Calculated properties

Within HSE06, S on O's site next to a vacancy of Ga in β-Ga2O3 [C2/m] (on the Ga site with 4 O neighbours at a mean 1.84 Å and the O site with 3 Ga neighbours at a mean 1.87 Å, net spin 0 μB at charge +3 and 1 μB at charge +2) (remark: it has rearranged away from the named sites; the same atoms are lower as another defect; one charge is never the lowest (negative U)) is found to have a configuration coordinate displacement ΔQ for the +3/+2 transition of 6.01 amu^½ Å and a maximum atomic displacement between charge states +3 and +2 of 0.63 Å.

Within HSE06, interstitial carbon near the interface between amorphous Al2O3 and the underlying amorphous InGaZn4O7 (3.5 Å into the amorphous InGaZn4O7 from interface 2, bonded to 3 O at charge +4, bonded to 1 In + 2 O at charge +2) (remark: one site in one model; a metastable level; the glass itself may hold the carrier; includes a wider rearrangement of the stack; this method missed its lab check; includes rebonding) is found to have a configuration coordinate displacement ΔQ for the +3/+2 transition of 9.2 amu^½ Å.

Within HSE06, an O vacancy near the nitrided SiO2/Si(001) interface (4.0 Å deep in the a-SiO2 layer measured from interface 1, bonded to 2 Si) (remark: one site in one model; a metastable level; this method missed its lab check; includes rebonding) is found to have a configuration coordinate displacement ΔQ for the +2/+1 transition of 7.4 amu^½ Å.

A Si–B defect pair (Si_N–B_Si) in beta-Si3N4 [P63/m] (N site in a shell of 3 Si, mean radius 1.74 Å, charge states -1 and -2 with net moments of 1 μB and 0 μB respectively, the -1 state being metastable) was studied in DD-r2SCAN (remark: one charge is never the lowest (negative U); the same atoms are lower as another defect), where its configuration coordinate displacement ΔQ for the -1/-2 transition equals 2.58 amu^½ Å and its maximum atomic displacement between charge states -1 and -2 equals 0.42 Å.

Within HSE06, a Pd-for-Cd substitution (Pd_Cd) in zinc-blende CdTe (net magnetization 3 μB (q = +1), 2 μB (q = 0)) is found to have a configuration coordinate displacement ΔQ for the +1/0 transition of 4.97 amu^½ Å and a maximum atomic displacement between charge states +1 and 0 of 0.18 Å.

Within DD-r2SCAN, Au on Si's site next to N on Si's site in diamond cubic Si [Fd-3m] (net spin 2 μB at charge 0 and 1 μB at charge -1) (remark: the spin is unsure) is found to have a configuration coordinate displacement ΔQ for the 0/-1 transition of 2.34 amu^½ Å and a maximum atomic displacement between charge states 0 and -1 of 0.12 Å.

Within r²SCAN, Al on Hf's site next to Al on Hf's site in monoclinic HfO2 [P21/c] (net spin 0 μB at charge 0 and 1 μB at charge -1, in a metastable form at charge -1) (remark: one charge is never the lowest (negative U)) is found to have a configuration coordinate displacement ΔQ for the 0/-1 transition of 4.75 amu^½ Å and a maximum atomic displacement between charge states 0 and -1 of 0.51 Å.

Mn on Al's site in wurtzite AlN [P63mc] (net spin 2 μB at charge +2 and 3 μB at charge +1) was studied in DD-r2SCAN, where its configuration coordinate displacement ΔQ for the +2/+1 transition equals 1.11 amu^½ Å and its maximum atomic displacement between charge states +2 and +1 equals 0.15 Å.

A vacancy–F defect pair (V_O–F_O) in α-quartz SiO2 [P3221] (total spin moment of 1 μB in the 0 charge state and 0 μB in the -1 charge state, with a metastable structure in the 0 charge state) was studied in HSE06 (remark: it has rearranged away from the named sites), where its configuration coordinate displacement ΔQ for the 0/-1 transition equals 7.34 amu^½ Å and its maximum atomic displacement between charge states 0 and -1 equals 0.75 Å.

Within r²SCAN, a Bi–As defect pair (Bi_Ge–As_Ge) in diamond-cubic Ge [Fd-3m] (net magnetization 0 μB (q = +2), 1 μB (q = +1)) (remark: one charge is never the lowest (negative U); the pair isn't bound at some charges) is found to have a configuration coordinate displacement ΔQ for the +2/+1 transition of 1.54 amu^½ Å and a maximum atomic displacement between charge states +2 and +1 of 0.10 Å.

Within HSE06, a F–Mg defect pair (F_i–Mg_Si) in 4H-SiC (at the h site of Si, total magnetic moment 0 μ_B for q = -1 and 1 μ_B for q = -2, metastable configuration for q = -1) (remark: one charge is never the lowest (negative U)) is found to have a configuration coordinate displacement ΔQ for the -1/-2 transition of 9.11 amu^½ Å and a maximum atomic displacement between charge states -1 and -2 of 1.91 Å.

Within DD-r2SCAN, interstitial H (H_i) in zinc-blende GaP [F-43m] (total spin moment of 0 μB in the +1 charge state and 1 μB in the 0 charge state, with a metastable structure in the 0 charge state) (remark: one charge is never the lowest (negative U)) is found to have a configuration coordinate displacement ΔQ for the +1/0 transition of 2.24 amu^½ Å and a maximum atomic displacement between charge states +1 and 0 of 0.20 Å.

Within r²SCAN, a Ta-for-Hf substitution (Ta_Hf) in HfZrO4 [Pc] (net magnetization 2 μB (q = -1), 1 μB (q = -2)) (remark: one charge is never the lowest (negative U)) is found to have a configuration coordinate displacement ΔQ for the -1/-2 transition of 8.52 amu^½ Å and a maximum atomic displacement between charge states -1 and -2 of 0.55 Å.

Within HSE06, interstitial N (N_i) in bixbyite In2O3 [Ia-3] (net magnetization 2 μB (q = +1), 1 μB (q = 0)) is found to have a configuration coordinate displacement ΔQ for the +1/0 transition of 2.60 amu^½ Å and a maximum atomic displacement between charge states +1 and 0 of 0.12 Å.

a C vacancy near the interface of SiO2 on 4H-SiC(1-100) (1.2 Å into the 4H-SiC from interface 2, at a site bonded to 4 Si) was studied in HSE06 (remark: one site in one model; not converged with the cell's size; this method missed its lab check; includes rebonding), where its configuration coordinate displacement ΔQ for the +2/0 transition equals 12.4 amu^½ Å.

Within HSE06, interstitial oxygen near the interface between amorphous Al2O3 and the underlying amorphous SiO2 (depth of 2.0 Å in amorphous Al2O3 from interface 1, 3 Al neighbor(s) in charge state +2, 4 Al neighbor(s) in charge state -2) (remark: one site in one model; includes a wider rearrangement of the stack; the defect moves or rebonds away from this site; not converged with the cell's size; an unsure charge correction; this method missed its lab check; includes rebonding) is found to have a configuration coordinate displacement ΔQ for the +1/-2 transition of 32.2 amu^½ Å.

A vacancy–Ca defect pair (V_Ga–Ca_Ga) in α-GaN (net magnetization 1 μB (q = +1), 0 μB (q = 0)) was studied in HISS (remark: the same atoms are lower as another defect), where its configuration coordinate displacement ΔQ for the +1/0 transition equals 2.10 amu^½ Å and its maximum atomic displacement between charge states +1 and 0 equals 0.15 Å.

Within DD-r2SCAN, a vacancy–Hf defect pair (V_Ga–Hf_In) in InGaZnO4 [P2/m] (cation-ordered model, 6-fold O-coordinated In site, mean neighbour distance 2.19 Å, spin moment 1 μB at charge +1 and 2 μB at charge 0, higher-energy local minimum at charge +1) (remark: may be a broken-symmetry spin state; one charge is never the lowest (negative U)) is found to have a configuration coordinate displacement ΔQ for the +1/0 transition of 3.19 amu^½ Å and a maximum atomic displacement between charge states +1 and 0 of 0.15 Å.

A vacancy–C defect pair (V_O–C_Al) in alpha-Al2O3 [R-3c] (total spin moment of 0 μB in the +1 charge state and 1 μB in the 0 charge state, with a metastable structure in the 0 charge state) was studied in DD-r2SCAN (remark: one charge is never the lowest (negative U)), where its configuration coordinate displacement ΔQ for the +1/0 transition equals 1.49 amu^½ Å and its maximum atomic displacement between charge states +1 and 0 equals 0.16 Å.

Within r²SCAN, a Cr-for-Zn substitution (Cr_Zn) in zinc-blende ZnS (net magnetization 3 μB (q = +1), 4 μB (q = 0)) is found to have a configuration coordinate displacement ΔQ for the +1/0 transition of 2.44 amu^½ Å and a maximum atomic displacement between charge states +1 and 0 of 0.17 Å.

Within HSE06, an O vacancy near the interface of ZrO2/SiO2 on Si(001) (0.4 Å into the amorphous SiO2 from interface 3, the second interface of SiO2 with ZrO2, at a site bonded to 1 Si + 2 Zr) (remark: one site in one model; one charge is only metastable; not converged with the cell's size; this method missed its lab check; includes rebonding) is found to have a configuration coordinate displacement ΔQ for the +1/0 transition of 12.9 amu^½ Å.

Within HSE06, interstitial H near the amorphous SiO2/β-Ga2O3(010) interface (site in a-SiO2 at 3.4 Å from interface no. 1, bound to 1 O in the +1 state and to 1 Si in the -1 state) (remark: one site in one model; one charge is only metastable; its depth differs with its charge; this method missed its lab check; includes rebonding) is found to have a configuration coordinate displacement ΔQ for the +1/-1 transition of 9.9 amu^½ Å.

The O self-interstitial (O_i) in A-La2O3 (net magnetization 1 μB (q = +1), 0 μB (q = 0)) was studied in r²SCAN (remark: one charge is never the lowest (negative U); one charge would lose its carrier to a band), where its configuration coordinate displacement ΔQ for the +1/0 transition equals 2.83 amu^½ Å and its maximum atomic displacement between charge states +1 and 0 equals 0.16 Å.

Within HSE06, Ir on Ti's site in rutile TiO2 [P42/mnm] (net spin 3 μB at charge +2 and 2 μB at charge +1) (remark: depends on the cell's size) is found to have a configuration coordinate displacement ΔQ for the +2/+1 transition of 1.71 amu^½ Å and a maximum atomic displacement between charge states +2 and +1 of 0.09 Å.

Within HSE06, interstitial O near the interface of amorphous SiO2 on amorphous InGaZnO4 (model 2) (4.0 Å into the amorphous InGaZnO4 from interface 2, bonded to 2 In + 1 Zn at charge +1, bonded to 2 In + 1 Zn at charge -2) (remark: one site in one model; the glass itself may hold the carrier; the defect moves or rebonds away from this site; not converged with the cell's size; this method missed its lab check; includes rebonding) is found to have a configuration coordinate displacement ΔQ for the 0/-2 transition of 17.4 amu^½ Å.

Li on a lattice site (Li_C) in cubic diamond (C) (net magnetization 2 μB (q = -1), 1 μB (q = -2)) was studied in HISS, where its configuration coordinate displacement ΔQ for the -1/-2 transition equals 0.50 amu^½ Å and its maximum atomic displacement between charge states -1 and -2 equals 0.09 Å.

Within HISS, S on As's site next to interstitial H in zinc-blende GaAs [F-43m] (net spin 0 μB at charge +2 and 1 μB at charge +1, in a metastable form at charge +1) (remark: one charge is never the lowest (negative U); the pair isn't bound at some charges) is found to have a configuration coordinate displacement ΔQ for the +2/+1 transition of 2.98 amu^½ Å and a maximum atomic displacement between charge states +2 and +1 of 0.22 Å.

A Mg-for-Sn substitution (Mg_Sn) in rutile SnO2 [P42/mnm] (net magnetization 3 μB (q = +1), 2 μB (q = 0)) was studied in HISS (remark: the same atoms are lower as another defect; the spin is unsure), where its configuration coordinate displacement ΔQ for the +1/0 transition equals 2.80 amu^½ Å and its maximum atomic displacement between charge states +1 and 0 equals 0.20 Å.

Interstitial H in Cu2O [Pn-3m] (net spin 0 μB at charge +1 and 1 μB at charge 0, in a metastable form at charge 0) was studied in HSE06, where its configuration coordinate displacement ΔQ for the +1/0 transition equals 12.96 amu^½ Å and its maximum atomic displacement between charge states +1 and 0 equals 0.97 Å.

The O self-interstitial (O_i) in cubic Y2O3 (net magnetization 1 μB (q = -1), 0 μB (q = -2)) was studied in r²SCAN (remark: one charge is never the lowest (negative U)), where its configuration coordinate displacement ΔQ for the -1/-2 transition equals 2.91 amu^½ Å and its maximum atomic displacement between charge states -1 and -2 equals 0.16 Å.

Within HISS, C on Si's site next to a vacancy of Ge in zinc-blende SiGe [F-43m] (an ordered alloy, net spin 1 μB at charge -1 and 0 μB at charge -2) (remark: the same atoms are lower as another defect) is found to have a configuration coordinate displacement ΔQ for the -1/-2 transition of 1.61 amu^½ Å and a maximum atomic displacement between charge states -1 and -2 of 0.17 Å.

Within DD-r2SCAN, a P-for-Si substitution (P_Si) in zircon (ZrSiO4) (net magnetization 0 μB (q = +1), 1 μB (q = 0)) (remark: one charge is never the lowest (negative U)) is found to have a configuration coordinate displacement ΔQ for the +1/0 transition of 1.35 amu^½ Å and a maximum atomic displacement between charge states +1 and 0 of 0.09 Å.